Task: estimate the r²SCAN result for CuAuZn4 in C2/m.
Answer: real dielectric function ε1(633 nm) -22 and imaginary dielectric function ε2(633 nm) 20